Computed values

At the GFN1-xTB (tight binding) level, rock-salt titanium(III) nitride in No. 225 (-1.5% uniaxial strain along [001]) shows a total energy per atom referenced to zero strain of 1.524 meV/atom and an applied uniaxial stress (σ > 0 for tension) of -4.149 GPa. At the PET-MAD-S 1.6 (machine-learned potential) level, In₃Mg₃Si₂ in No. 6 (-3.6% biaxial strain in the (001) plane, other dimensions held) shows a total energy per atom referenced to zero strain of 22.33 meV/atom and a mean in-plane stress (negative in compression) of -4.944 GPa. At the PBEsol+D3 level, 2H-stannic sulfide in No. 164 (+1% biaxial strain in the (0001) plane) shows a total energy per atom referenced to zero strain of 1.876 meV/atom and a mean in-plane stress (negative in compression) of 1.472 GPa. According to PET-MAD-S 1.6 (machine-learned potential), a sheet of InSbTe3 (-1.5% biaxial strain in its plane) has a total energy per atom referenced to zero strain of 3.721 meV/atom and an average in-plane stress (tensile positive) of -1.291 N/m. At the PBE level, beta-Ge3N4 in P63/m (+0.8% uniaxial strain along [0001]) shows a total energy per atom referenced to zero strain of 0.895 meV/atom and an applied uniaxial stress (σ > 0 for tension) of 2.754 GPa. According to SevenNet-0 (machine-learned potential), NiPt₃Ge₂Si₂ in No. 6 (+1.2% uniaxial strain along [010]) has a total energy per atom referenced to zero strain of 0.202 meV/atom and an applied uniaxial stress (σ > 0 for tension) of 0.355 GPa. At the PET-OMat-S (machine-learned potential) level, A15 V3Ge in Pm-3n (+1.5% uniaxial strain along [001]) shows a total energy per atom referenced to zero strain of 0.932 meV/atom and an applied uniaxial stress (σ > 0 for tension) of 1.645 GPa. According to LDA, BiSbSTe₂ in No. 160 (+2% biaxial strain in the (0001) plane, other dimensions held) has a total energy per atom referenced to zero strain of 8.933 meV/atom and a mean in-plane stress (negative in compression) of 2.367 GPa. At the SevenNet-0 (machine-learned potential) level, PbSiGe₂ in No. 115 (-3% uniaxial strain along [110]) (remark: doubtful: it relaxed to a cell whose proportions differ from the given one's by over 8%) shows a total energy per atom referenced to zero strain of 1.687 meV/atom and an applied uniaxial stress (σ > 0 for tension) of -0.653 GPa. At the PBE level, ordered Mg₀.₂₅Zn₀.₇₅O in No. 156 (-1.2% biaxial strain in the (0001) plane) shows a total energy per atom referenced to zero strain of 2.503 meV/atom and a mean in-plane stress (negative in compression) of -2.586 GPa. According to PET-MAD-S 1.6 (machine-learned potential), Ga₇P₄As₃ in No. 146 (-0.5% biaxial strain in the (0001) plane) has a total energy per atom referenced to zero strain of 0.516 meV/atom and a mean in-plane stress (negative in compression) of -0.812 GPa. According to LDA, AlPS4 in P-42c (+3% biaxial strain in the (001) plane) has a total energy per atom referenced to zero strain of 7.220 meV/atom and a mean in-plane stress (negative in compression) of 1.778 GPa. According to LDA, ordered Ge₀.₃₇₅Si₀.₆₂₅ in No. 8 (+1.5% uniaxial strain along [100]) has a total energy per atom referenced to zero strain of 2.355 meV/atom and an applied uniaxial stress (σ > 0 for tension) of 2.422 GPa. At the PET-OMat-S (machine-learned potential) level, Sn₂CuAuNi₄ in No. 166 (+4.5% biaxial strain in the (0001) plane) shows a total energy per atom referenced to zero strain of 42.79 meV/atom and a mean in-plane stress (negative in compression) of 10.13 GPa. At the optB88-vdW level, HfPtS4 in P2/m (-3.6% biaxial strain in the (100) plane, other dimensions held) shows a total energy per atom referenced to zero strain of 29.16 meV/atom and a mean in-plane stress (negative in compression) of -6.679 GPa. According to PET-OMat-S (machine-learned potential), GaAlO3 in Cm (+1.5% biaxial strain in the (001) plane) has a total energy per atom referenced to zero strain of 5.291 meV/atom and a mean in-plane stress (negative in compression) of 5.355 GPa. According to PBEsol, orthorhombic tridymite (silicon(IV) oxide) in No. 20 (-2% biaxial strain in the (001) plane) has a total energy per atom referenced to zero strain of 2.958 meV/atom and a mean in-plane stress (negative in compression) of -1.192 GPa. According to PBE+D3(BJ), MoW₂NbS₈ in No. 44 (-4.5% uniaxial strain along [001]) has a total energy per atom referenced to zero strain of 25.98 meV/atom and an applied uniaxial stress (σ > 0 for tension) of -10.65 GPa. According to PBE, a 2D form of Sn₂TeSSe₂ (+0.75% biaxial strain in its plane) has a total energy per atom referenced to zero strain of 0.940 meV/atom and an average in-plane stress (tensile positive) of 0.541 N/m. At the PET-OMat-S (machine-learned potential) level, WTiO₅ in No. 6 (-2% biaxial strain in the (001) plane) shows a total energy per atom referenced to zero strain of 14.66 meV/atom and a mean in-plane stress (negative in compression) of -9.262 GPa. At the WC level, cubic perovskite lanthanum aluminium oxide (+3% uniaxial strain along [001]) shows a total energy per atom referenced to zero strain of 8.041 meV/atom and an applied uniaxial stress (σ > 0 for tension) of 7.819 GPa. At the PET-OMat-S (machine-learned potential) level, FeMnP₂ in No. 31 (+6.75% shear strain between [001] and [100]) shows a total energy per atom referenced to zero strain of 22.66 meV/atom and a τ of 9.691 GPa. According to SevenNet-0 (machine-learned potential), ordered Sn₀.₁Si₀.₄Ge₀.₅ in No. 8 (-2% uniaxial strain along [001]) has a total energy per atom referenced to zero strain of 2.140 meV/atom and an applied uniaxial stress (σ > 0 for tension) of -1.481 GPa. According to PET-MAD-S 1.6 (machine-learned potential), TaNbO5 in Pmc21 (+2.4% biaxial strain in the (010) plane) has a total energy per atom referenced to zero strain of 7.457 meV/atom and a mean in-plane stress (negative in compression) of 3.298 GPa.